According to r2SCAN shifted to the HSE06 gap, LiAlSnO4 (Imma) has a refractive index at long wavelengths of 1.77, an electronic permittivity of 3.13, a refractive index at 589 nm of 1.79, a birefringence at long wavelengths of 0.045, a birefringence at 589 nm of 0.047 and a Abbe number of 49.
At the r2SCAN+rVV10 shifted to the HSE06 gap level, Ba₂Hf₃S₈ (C2/m) shows a refractive index at long wavelengths of 2.42, an electronic permittivity of 5.84, a refractive index at 589 nm of 2.60, a birefringence at long wavelengths of 0.093, a birefringence at 589 nm of 0.155 and an onset of direct absorption at 1 per μm of 2.80 eV.
At the r2SCAN+rVV10 shifted to the HSE06 gap level, KCaBiCl₆ (P3̄1c) shows a refractive index at long wavelengths of 1.79, an electronic permittivity of 3.21, a refractive index at 589 nm of 1.84, a birefringence at long wavelengths of 0.030, a birefringence at 589 nm of 0.033 and a Abbe number of 24.
At the r2SCAN shifted to the HSE06 gap level, Sr₂CuTaO₆ (Fm3̄m) shows a refractive index at long wavelengths of 2.56, an electronic permittivity of 6.56, a refractive index at 589 nm of 3.14, an onset of direct absorption at 1 per μm of 2.54 eV, a computed onset above band gap of 0.07 eV and an onset of direct absorption at 10 per μm of 2.58 eV.
According to r2SCAN+rVV10 shifted to the HSE06 gap, SbPoCl (P3m1) has a refractive index at long wavelengths of 3.50, an electronic permittivity of 12.3, a refractive index at 589 nm of 4.45, a birefringence at long wavelengths of 0.369, a birefringence at 589 nm of 1.125 and an onset of direct absorption at 1 per μm of 1.41 eV.
According to r2SCAN shifted to the HSE06 gap, LiVO₂F₂ (P2₁/c) has a refractive index at long wavelengths of 2.04, an electronic permittivity of 4.17, a refractive index at 589 nm of 2.13, a birefringence at long wavelengths of 0.216, a birefringence at 589 nm of 0.253 and a Abbe number of 16.
According to r2SCAN+rVV10 shifted to the HSE06 gap, C15H14N2 (Fdd2) has a refractive index at long wavelengths of 1.93, an electronic permittivity of 3.72, a refractive index at 589 nm of 2.09, a birefringence at long wavelengths of 0.689, a birefringence at 589 nm of 1.002 and an onset of direct absorption at 1 per μm of 3.00 eV.
According to r2SCAN+U shifted to the HSE06 gap, Y₂MnCrO₆ (P2₁/c) has a refractive index at long wavelengths of 2.15, an electronic permittivity of 4.62, a refractive index at 589 nm of 2.23, a birefringence at long wavelengths of 0.060, a birefringence at 589 nm of 0.066 and an onset of direct absorption at 1 per μm of 2.76 eV.
According to r2SCAN+U shifted to the HSE06 gap, NaBi₂FeO₆ (R3) has a refractive index at long wavelengths of 2.40, an electronic permittivity of 5.78, a refractive index at 589 nm of 2.70, a birefringence at long wavelengths of 0.016, a birefringence at 589 nm of 0.195 and an onset of direct absorption at 1 per μm of 1.76 eV.
At the r2SCAN+rVV10 shifted to the HSE06 gap level, Rb₃ZrSe₃ (C2/m) shows a refractive index at long wavelengths of 2.13, an electronic permittivity of 4.55, a refractive index at 589 nm of 2.23, a birefringence at long wavelengths of 0.212, a birefringence at 589 nm of 0.423 and an onset of direct absorption at 1 per μm of 1.34 eV.
According to r2SCAN shifted to the HSE06 gap, VIrSi (F4̄3m) has a refractive index at long wavelengths of 4.47, an electronic permittivity of 19.9, a refractive index at 589 nm of 7.77, an onset of direct absorption at 1 per μm of 1.99 eV, a computed onset above band gap of 0.84 eV and an onset of direct absorption at 10 per μm of 2.07 eV.
According to r2SCAN+rVV10 shifted to the HSE06 gap, Ag₂PbNpCl₈ (P1̄) has a refractive index at long wavelengths of 1.96, an electronic permittivity of 3.86, a refractive index at 589 nm of 2.04, a birefringence at long wavelengths of 0.139, a birefringence at 589 nm of 0.201 and an onset of direct absorption at 1 per μm of 2.48 eV.
According to r2SCAN+U shifted to the HSE06 gap, Na₃NiPd₃O₈ (C2/m) has a refractive index at long wavelengths of 2.46, an electronic permittivity of 6.03, a refractive index at 589 nm of 2.81, a birefringence at long wavelengths of 0.482, a birefringence at 589 nm of 0.838 and an onset of direct absorption at 1 per μm of 2.12 eV.
According to r2SCAN shifted to the HSE06 gap, Na₆RhF₁₂ (P1̄) has a refractive index at long wavelengths of 2.34, an electronic permittivity of 5.47, a birefringence at long wavelengths of 1.099, a birefringence at 589 nm of 0.521, an onset of direct absorption at 1 per μm of 0.77 eV and a computed onset above band gap of 0.02 eV.
According to r2SCAN+rVV10 shifted to the HSE06 gap, K₂PtI₆ (potassium hexaiodoplatinate) (P4/mnc) has a refractive index at long wavelengths of 2.59, an electronic permittivity of 6.72, a refractive index at 589 nm of 3.30, a birefringence at long wavelengths of 0.223, a birefringence at 589 nm of 0.055 and an onset of direct absorption at 1 per μm of 1.59 eV.
According to r2SCAN shifted to the HSE06 gap, K3YIr2O9 (P63/mmc) has a refractive index at long wavelengths of 2.45, an electronic permittivity of 5.99, a refractive index at 589 nm of 3.25, a birefringence at long wavelengths of 0.480, a birefringence at 589 nm of 1.505 and an onset of direct absorption at 1 per μm of 2.19 eV.
According to r2SCAN+U shifted to the HSE06 gap, ZnNiMnO₄ (P4₁22) has a refractive index at long wavelengths of 2.31, an electronic permittivity of 5.32, a refractive index at 589 nm of 2.45, a birefringence at long wavelengths of 0.034, a birefringence at 589 nm of 0.049 and an onset of direct absorption at 1 per μm of 3.11 eV.
According to r2SCAN+rVV10 shifted to the HSE06 gap, RbHgPuSe3 (Cmcm) has a refractive index at long wavelengths of 2.46, an electronic permittivity of 6.04, a refractive index at 589 nm of 2.85, a birefringence at long wavelengths of 0.230, a birefringence at 589 nm of 0.538 and an onset of direct absorption at 1 per μm of 1.87 eV.
According to r2SCAN+rVV10 shifted to the HSE06 gap, Rb₂ThBr₄F₂ (C2/m) has a refractive index at long wavelengths of 1.72, an electronic permittivity of 2.96, a refractive index at 589 nm of 1.75, a birefringence at long wavelengths of 0.108, a birefringence at 589 nm of 0.122 and a Abbe number of 36.
According to r2SCAN shifted to the HSE06 gap, RbNa₂GaO₃ (Cmcm) has a refractive index at long wavelengths of 1.68, an electronic permittivity of 2.82, a refractive index at 589 nm of 1.71, a birefringence at long wavelengths of 0.019, a birefringence at 589 nm of 0.020 and a Abbe number of 33.
At the r2SCAN shifted to the HSE06 gap level, Na3SmTb2S6 (C2/m) shows a refractive index at long wavelengths of 2.23, an electronic permittivity of 4.96, a refractive index at 589 nm of 2.34, a birefringence at long wavelengths of 0.119, a birefringence at 589 nm of 0.148 and a Abbe number of 15.
According to r2SCAN+rVV10 shifted to the HSE06 gap, VN₃S₂Cl₂ (P1̄) has a refractive index at long wavelengths of 2.37, an electronic permittivity of 5.64, a refractive index at 589 nm of 2.51, a birefringence at long wavelengths of 0.590, a birefringence at 589 nm of 0.979 and an onset of direct absorption at 1 per μm of 1.81 eV.
According to r2SCAN+rVV10 shifted to the HSE06 gap, C₂₂H₃₀MgO₁₀ (P1̄) has a refractive index at long wavelengths of 1.65, an electronic permittivity of 2.72, a refractive index at 589 nm of 1.68, a birefringence at long wavelengths of 0.196, a birefringence at 589 nm of 0.222 and a Abbe number of 29.
According to r2SCAN shifted to the HSE06 gap, ordered Ba₀.₅Sr₀.₅HF₃ (C2/c) has a refractive index at long wavelengths of 1.48, an electronic permittivity of 2.20, a refractive index at 589 nm of 1.49, a birefringence at long wavelengths of 0.028, a birefringence at 589 nm of 0.028 and a Abbe number of 100.